Simulation summary

Crystal & System & Functional & Remark & Result \\
\hline
H-terminated 4H-SiC(0001) (one H per surface Si atom) & etch step (*C)3Si• + NF3(g) → (*C)3SiF + NF2(g) (the dangling bond taking F from NF3), 0.98 nm² cell & transition-state theory on RPBE//r2SCAN+rVV10 & r2SCAN+rVV10 missed its lab check on barriers; on the hexagonally stacked one of this polytype's two terraces; semilocal DFT tends to lower or remove radicals' barriers & log10 of the rate of crossing the barrier in s⁻¹ (from the gas at 1 Torr, per free site, 25 °C) -0.1; log10 of the rate of crossing the barrier in s⁻¹ (from the gas at 1 Torr, per free site, 250 °C) 1.2; log10 of the rate of crossing the barrier in s⁻¹ (from the gas at 1 Torr, per free site, 600 °C) 2.1 \\
α-cristobalite SiO$_{2}$(101) slab with 4.9 single Si–OH groups per square nanometer of surface & reaction O-H* + SiF4 → O-SiF3* + HF (first ligand exchange), 1.63 nm² cell & transition-state theory on HSE06-D3(BJ)//r2SCAN+rVV10 with a CCSD(T) cluster correction & r2SCAN+rVV10 missed its lab check on barriers & log10 of the rate of crossing the barrier in s⁻¹ (from the gas at 1 Torr, per free site, 100 °C) -8.8; log10 of the rate of crossing the barrier in s⁻¹ (from the gas at 1 Torr, per free site, 200 °C) -6.8; log10 of the rate of crossing the barrier in s⁻¹ (from the gas at 1 Torr, per free site, 300 °C) -5.5; log10 of the rate of crossing the barrier in s⁻¹ (from the gas at 1 Torr, per free site, 400 °C) -4.6; log10 of the rate constant of crossing the barrier in s⁻¹ (from the adsorbed state, 100 °C) -1.6; log10 of the rate constant of crossing the barrier in s⁻¹ (from the adsorbed state, 200 °C) 1.0 \\
amorphous InGaZnO4 with 6.9 OH per nm² & reaction O-Hf(NEtMe)3* + H2O → O-Hf(NEtMe)2(OH)* + HNEtMe (co-reactant's ligand exchange; following O-H* + Hf(NEtMe)4 → O-Hf(NEtMe)3* + HNEtMe; the grafted Hf is bonded to two O of the surface), 1.16 nm² cell & transition-state theory on rev-vdW-DF2//r2SCAN+rVV10 & r2SCAN+rVV10 missed its lab check on barriers; one patch of a glass that a learned potential made; the reference surface relaxed to a lower form & log10 of the rate of crossing the barrier in s⁻¹ (from the gas at 1 Torr, per free site, 200 °C) 4.9; log10 of the rate of crossing the barrier in s⁻¹ (from the gas at 1 Torr, per free site, 300 °C) 4.5; log10 of the rate of crossing the barrier in s⁻¹ (from the gas at 1 Torr, per free site, 400 °C) 4.2; log10 of the rate constant of crossing the barrier in s⁻¹ (from the adsorbed state, 100 °C) 5.5; log10 of the rate constant of crossing the barrier in s⁻¹ (from the adsorbed state, 200 °C) 7.1; log10 of the rate constant of crossing the barrier in s⁻¹ (from the adsorbed state, 300 °C) 8.1 \\
otherwise bare InN(11$\bar{2}$0) & reaction NH3(g) + CH3* → NH2* + CH4(g) (exchange with a surface group; the molecule's H atom bonds to the surface group's C atom, and the rest of the molecule stays on the surface) at a surface In atom, a neighbouring N bears H, 1.40 nm² cell & transition-state theory on ωB97M-V//r2SCAN+rVV10 & not checked against measurements & log10 of the rate of crossing the barrier in s⁻¹ (from the gas at 1 Torr, per free site, 550 °C) 0.0; log10 of the rate of crossing the barrier in s⁻¹ (from the gas at 1 Torr, per free site, 700 °C) 0.3; log10 of the rate constant of crossing the barrier in s⁻¹ (from the adsorbed state, 400 °C) -0.8; log10 of the rate constant of crossing the barrier in s⁻¹ (from the adsorbed state, 550 °C) 1.6; log10 of the rate constant of crossing the barrier in s⁻¹ (from the adsorbed state, 700 °C) 3.4 \\
β-Si3N4(0001) with 6.0 NH2 and 6.0 NH per nm² & reaction N-Si(NCO)3* + NH3 → N-Si(NCO)2(NH2)* + HNCO (co-reactant's ligand exchange; following N-H* + Si(NCO)4 → N-Si(NCO)3* + HNCO; the grafted Si is bonded to one NH of the surface), 1.50 nm² cell & transition-state theory on rev-vdW-DF2//r2SCAN+rVV10 & r2SCAN+rVV10 missed its lab check on barriers; a higher saddle may lie on the way; the products lie above the transition state & log10 of the rate of crossing the barrier in s⁻¹ (from the gas at 1 Torr, per free site, 100 °C) -1.2; log10 of the rate of crossing the barrier in s⁻¹ (from the gas at 1 Torr, per free site, 200 °C) -0.8; log10 of the rate of crossing the barrier in s⁻¹ (from the gas at 1 Torr, per free site, 300 °C) -0.5; log10 of the rate of crossing the barrier in s⁻¹ (from the gas at 1 Torr, per free site, 400 °C) -0.2; log10 of the rate constant of crossing the barrier in s⁻¹ (from the adsorbed state, 100 °C) 6.0; log10 of the rate constant of crossing the barrier in s⁻¹ (from the adsorbed state, 200 °C) 7.1 \\
hydroxylated rutile SnO$_{2}$(110) with 4.7 on-top OH and 4.7 bridging OH per square nanometre & reaction O-In(NMe2)2* + H2O → O-In(NMe2)(OH)* + HNMe2 (co-reactant's ligand exchange; following O-H* + In(NMe2)3 → O-In(NMe2)2* + HNMe2; the grafted In is bonded to one O and one OH of the surface), 1.29 nm² cell & transition-state theory on HSE06-D3(BJ)//r2SCAN+rVV10 & r2SCAN+rVV10 missed its lab check on barriers; sensitive to the slab's thickness; the products lie above the transition state; the starting fragment isn't quite the equation's & log10 of the rate of crossing the barrier in s⁻¹ (from the gas at 1 Torr, per free site, 400 °C) 4.7; log10 of the rate constant of crossing the barrier in s⁻¹ (from the adsorbed state, 100 °C) 7.1; log10 of the rate constant of crossing the barrier in s⁻¹ (from the adsorbed state, 200 °C) 8.4; log10 of the rate constant of crossing the barrier in s⁻¹ (from the adsorbed state, 300 °C) 9.2; log10 of the rate constant of crossing the barrier in s⁻¹ (from the adsorbed state, 400 °C) 9.8 \\
clean Ge(111)-2×2 with adatoms & reaction Si3H8(g) → Si2H5* + SiH3* (dissociative adsorption; Si2H5 goes to the Ge rest atom and SiH3 to the Ge adatom) at an adatom and the nearest rest atom (bare Ge and bare Ge), 1.66 nm² cell & transition-state theory on rev-vdW-DF2//r2SCAN+rVV10 & r2SCAN+rVV10 missed its lab check on barriers & log10 of the rate of crossing the barrier in s⁻¹ (from the gas at 1 Torr, per free site, 300 °C) -2.8; log10 of the rate of crossing the barrier in s⁻¹ (from the gas at 1 Torr, per free site, 400 °C) -2.2; log10 of the rate of crossing the barrier in s⁻¹ (from the gas at 1 Torr, per free site, 500 °C) -1.8; log10 of the rate constant of crossing the barrier in s⁻¹ (from the adsorbed state, 300 °C) 4.8; log10 of the rate constant of crossing the barrier in s⁻¹ (from the adsorbed state, 400 °C) 5.8; log10 of the rate constant of crossing the barrier in s⁻¹ (from the adsorbed state, 500 °C) 6.5 \\
chlorinated α-Al2O3(0001), with 5.1 terminal Cl and 5.1 bridging OH per nm² & reaction O-H* + ZrCl4 → O-ZrCl3* + HCl (first ligand exchange), 1.37 nm² cell & transition-state theory on RPBE//r2SCAN+rVV10 & r2SCAN+rVV10 missed its lab check on barriers & log10 of the rate of crossing the barrier in s⁻¹ (from the gas at 1 Torr, per free site, 100 °C) -51.7; log10 of the rate of crossing the barrier in s⁻¹ (from the gas at 1 Torr, per free site, 200 °C) -40.7; log10 of the rate of crossing the barrier in s⁻¹ (from the gas at 1 Torr, per free site, 300 °C) -33.5; log10 of the rate of crossing the barrier in s⁻¹ (from the gas at 1 Torr, per free site, 400 °C) -28.4 \\
bare Si(111), with adatoms and rest atoms (2×2) & etch step CHF3(g) → CF2 (on 2 Si) + F (on 1 Si) + H (on 1 Si), with the surface's Si-Si parted (CHF3 breaking its C-F bond), 1.54 nm² cell & transition-state theory on RPBE//r2SCAN+rVV10 & not checked against measurements & log10 of the rate of crossing the barrier in s⁻¹ (from the gas at 1 Torr, per free site, 25 °C) -15.9; log10 of the rate of crossing the barrier in s⁻¹ (from the gas at 1 Torr, per free site, 250 °C) -8.2; log10 of the rate of crossing the barrier in s⁻¹ (from the gas at 1 Torr, per free site, 600 °C) -3.8 \\
H/Si$_{0.5}$Ge$_{0.5}$(100)-(2×1) at a coverage of one H on each dimer atom & etch step Cl2(g) → Cl (on the site's neighbour Ge) + Cl (on the site's own Si), with the surface's Si-Ge parted (the first reaction of Cl2 near the Si-Si back bond of (*Ge)(*GeH)(*Si)SiH), at a site with one Si that starts bonded to H at 1.49, Si at 2.36, Ge at 2.40 and Ge at 2.45 Å, 1.22 nm² cell & transition-state theory on HSE06-D3(BJ)//r2SCAN+rVV10 with a ωB97M-V cluster correction & r2SCAN+rVV10 missed its lab check on barriers; another bond may react more easily; one random arrangement of the alloy & log10 of the rate of crossing the barrier in s⁻¹ (from the gas at 1 Torr, per free site, 25 °C) -9.4; log10 of the rate of crossing the barrier in s⁻¹ (from the gas at 1 Torr, per free site, 250 °C) -4.1; log10 of the rate of crossing the barrier in s⁻¹ (from the gas at 1 Torr, per free site, 600 °C) -1.1; log10 of the rate constant of crossing the barrier in s⁻¹ (from the adsorbed state, 25 °C) -2.5; log10 of the rate constant of crossing the barrier in s⁻¹ (from the adsorbed state, 250 °C) 3.9 \\
CuCl(110) & ligand transfer Cl* + SiI(CH3)3 → I* + SiCl(CH3)3, which hands I to a top Cu atom (originally bonded to 3 Cl), 1.60 nm² cell & transition-state theory on HSE06-D3(BJ)//r2SCAN+rVV10 & r2SCAN+rVV10 missed its lab check on barriers; the whole slab distorted, so it may not be the real surface & log10 of the rate of crossing the barrier in s⁻¹ (from the gas at 1 Torr, per free site, 150 °C) -4.0; log10 of the rate of crossing the barrier in s⁻¹ (from the gas at 1 Torr, per free site, 250 °C) -3.2; log10 of the rate of crossing the barrier in s⁻¹ (from the gas at 1 Torr, per free site, 350 °C) -2.7; log10 of the rate constant of crossing the barrier in s⁻¹ (from the adsorbed state, 150 °C) -2.8; log10 of the rate constant of crossing the barrier in s⁻¹ (from the adsorbed state, 250 °C) 0.0; log10 of the rate constant of crossing the barrier in s⁻¹ (from the adsorbed state, 350 °C) 2.0 \\